Calculated properties

r2SCAN+rVV10 with HSE06 band edges predicts that K-terminated cubic perovskite-type KMgF3 (001) with a Pb (111) overlayer has an electron barrier of 4.93 eV.

r2SCAN with HSE06 band edges predicts that CdSe (000-1) covered by Sm (remark: this method failed a lab check: a barrier's change between two contacts on one III–V crystal; this method failed a lab check: a barrier's change between two nitrides or other such compounds on Si or Ge; 4f levels left out) has an electron barrier of -0.593 eV and a hole barrier of 2.01 eV.

r2SCAN+rVV10 with HSE06 band edges gives P213 CoSi (100) on a C2/c Bi2Se3O10 (110) substrate (remark: this method failed a lab check: a barrier's change between two metals on one substrate) an electron barrier of 1.43 eV and a hole barrier of 3.26 eV.

r2SCAN+rVV10 with HSE06 band edges gives Al2O3 (11−20) (corundum type) with a W (110) overlayer an electron barrier of 2.99 eV. As measured, W on Al2O3 has a Schottky barrier for electrons of 3.9 eV (film, STM hot-electron injection).

r2SCAN with HSE06 band edges predicts that BP (001) covered by Ni (remark: this method failed a lab check: a barrier's change between two contacts on one III–V crystal; this method failed a lab check: a barrier's change between two nitrides or other such compounds on Si or Ge) has an electron barrier of 1.22 eV and a hole barrier of 0.729 eV.

r2SCAN+rVV10 with HSE06 band edges predicts that P6/mmm SrPd5 (10-10) on a P-4m2 Si3Ge (210) [diamond structure (310)] substrate (remark: this method failed a lab check: a barrier's change between two metals on one substrate) has an electron barrier of 0.587 eV and a hole barrier of 0.238 eV.

r2SCAN+rVV10 with HSE06 band edges predicts that Fm-3m Au (110) on a P4/nmm AcOBr (001) substrate, fit 2 (remark: this method failed a lab check: a barrier's change between two metals on one substrate) has an electron barrier of 2.42 eV and a hole barrier of 2.76 eV.

r2SCAN with HSE06 band edges predicts that V on AlP(001) (remark: this method failed a lab check: a barrier's change between two contacts on one III–V crystal; this method failed a lab check: a barrier's change between two nitrides or other such compounds on Si or Ge) has an electron barrier of 0.724 eV and a hole barrier of 1.53 eV.

r2SCAN+rVV10 with HSE06 band edges gives Pmmn CuTe (001) on a Cmc21 Ge2ON2 (110) substrate (remark: this method failed a lab check: a barrier's change between two metals on one substrate) an electron barrier of 2.26 eV and a hole barrier of 2.20 eV.

r2SCAN+rVV10 with HSE06 band edges gives Fm-3m Rh2P(110) on Cmce LaOS(201) (remark: this method failed a lab check: a barrier's change between two metals on one substrate) an electron barrier of 1.39 eV and a hole barrier of 1.12 eV.

r2SCAN+rVV10 with HSE06 band edges predicts that olivine-type Mg2SiO4 (100) with an Ag (111) overlayer has an electron barrier of 3.69 eV.

r2SCAN+rVV10 with HSE06 band edges predicts that single-layer WS2 contacted by CuZn (110) (remark: this method failed a lab check: a barrier's change between two contacts, against spectra) has an electron barrier of 0.533 eV and a hole barrier of 1.53 eV.

r2SCAN+rVV10 with HSE06 band edges gives P63/mmc PdTe (10-10) on a F-43m AlAs (110) substrate (remark: this method failed a lab check: a barrier's change between two metals on one substrate) an electron barrier of 1.15 eV and a hole barrier of 0.826 eV.

r2SCAN+rVV10 with HSE06 band edges predicts that Fm-3m Au (110) on a Pmn21 Te2SO7 (010) substrate, fit 2 (remark: this method failed a lab check: a barrier's change between two metals on one substrate) has an electron barrier of 0.426 eV and a hole barrier of 4.40 eV.

r2SCAN+rVV10 with HSE06 band edges gives R-3m Sb(0001) on F-43m InAs(111)A (remark: this method failed a lab check: a barrier's change between two metals on one substrate) an electron barrier of 0.0667 eV and a hole barrier of 0.224 eV.

r2SCAN with HSE06 band edges predicts that CdZnTe2 (001) covered by Cd (remark: this method failed a lab check: a barrier's change between two contacts on one III–V crystal; this method failed a lab check: a barrier's change between two nitrides or other such compounds on Si or Ge) has an electron barrier of 0.471 eV and a hole barrier of 1.01 eV.

r2SCAN with HSE06 band edges gives Rh2Si on BAs(110) (remark: this method failed a lab check: a barrier's change between two contacts on one III–V crystal; this method failed a lab check: a barrier's change between two nitrides or other such compounds on Si or Ge) an electron barrier of 1.39 eV and a hole barrier of 0.368 eV.

r2SCAN+rVV10 with HSE06 band edges predicts that Cu(111) on Sn-ended CaSnO3(010) (orthorhombic perovskite structure) has an electron barrier of 1.35 eV.

r2SCAN+rVV10 with HSE06 band edges gives I4/m Nb5Se4 (100) on a R-3c GaF3 (10-14) substrate (remark: this method failed a lab check: a barrier's change between two metals on one substrate) an electron barrier of 0.531 eV and a hole barrier of 7.23 eV.

r2SCAN with hybrid band edges gives amorphous Nb2Zr2O9 on 4H-SiC (remark: a learned potential made the glass; this method failed a lab check: barrier for electrons) an electron barrier of -0.123 eV.

r2SCAN+rVV10 with HSE06 band edges predicts that I4/mcm CuAl2(110) on P3121 Se(10-10) (remark: this method failed a lab check: a barrier's change between two metals on one substrate) has an electron barrier of 0.458 eV and a hole barrier of 1.12 eV.

r2SCAN+rVV10 with HSE06 band edges predicts that P63/mmc Lu(0001) on R-3m KNdTe2(0001) (remark: this method failed a lab check: a barrier's change between two metals on one substrate; 4f levels left out) has an electron barrier of 0.158 eV and a hole barrier of 1.43 eV.

r2SCAN+rVV10 with HSE06 band edges gives Fm-3m HoS (100) on a Fm-3m MgO (100) substrate (remark: this method failed a lab check: a barrier's change between two metals on one substrate; 4f levels left out) an electron barrier of 1.77 eV and a hole barrier of 4.92 eV.

r2SCAN+rVV10 with HSE06 band edges predicts that Fm-3m InTe (100) on a P-4m2 AlInP2 (001) [zincblende (100)] substrate, fit 2 (remark: this method failed a lab check: a barrier's change between two metals on one substrate) has an electron barrier of 1.47 eV and a hole barrier of 0.716 eV.

r2SCAN+rVV10 with HSE06 band edges predicts that Pm-3m Ti3AlN(100) on P-4m2 AlInAs2(001) [zincblende (100)] (remark: this method failed a lab check: a barrier's change between two metals on one substrate) has an electron barrier of 0.842 eV and a hole barrier of 0.556 eV.

r2SCAN+rVV10 with HSE06 band edges predicts that P63/mmc Sr(0001) on Cm AlGa3N4(010) [wurtzite (11-20)] (remark: this method failed a lab check: a barrier's change between two metals on one substrate) has an electron barrier of 1.50 eV and a hole barrier of 2.24 eV.

r2SCAN+rVV10 with HSE06 band edges predicts that Fd-3m ZrW2(111) on R-3 La4Ti3O12(0001) (remark: this method failed a lab check: a barrier's change between two metals on one substrate) has an electron barrier of 0.507 eV and a hole barrier of 3.99 eV.

r2SCAN+rVV10 with HSE06 band edges gives single-layer SnSe2 contacted by Nb2CS2 (remark: this method failed a lab check: a barrier's change between two contacts, against spectra) an electron barrier of 0.631 eV and a hole barrier of 0.804 eV.

r2SCAN+rVV10 with HSE06 band edges predicts that R-3m Pt2Te3 (0001) on a Fm-3m Cs2ZrCl6 (110) substrate, fit 2 (remark: this method failed a lab check: a barrier's change between two metals on one substrate) has an electron barrier of 1.31 eV and a hole barrier of 3.61 eV.

r2SCAN+rVV10 with HSE06 band edges predicts that monolayer MoSSe (Se side down) on In(001) (remark: this method failed a lab check: a barrier's change between two contacts, against spectra) has an electron barrier of 0.664 eV and a hole barrier of 1.28 eV.

r2SCAN+rVV10 with HSE06 band edges predicts that I4/mmm TiGa3(001) on Fm-3m HoN(100) (remark: this method failed a lab check: a barrier's change between two metals on one substrate; 4f levels left out) has an electron barrier of -0.304 eV and a hole barrier of 1.13 eV.

r2SCAN+rVV10 with HSE06 band edges gives I4/m Nb5Se4 (100) on a R-3c RhF3 (10-14) substrate (remark: this method failed a lab check: a barrier's change between two metals on one substrate) an electron barrier of 1.82 eV and a hole barrier of 1.38 eV.